Calculated properties

DFT-r2SCAN gives LiAlSi (lithium aluminum silicide) (space group P4/nmm, No. 129) a density of states within about 0.2 eV of the Fermi level of 0.089 states/eV per atom. DFT (LDA) gives NbWMo2 intermetallic (space group Fm-3m, No. 225) a density of states within about 0.2 eV of the Fermi level of 0.495 states/eV per atom and a mean Fermi velocity of 6.933 10⁵ m/s.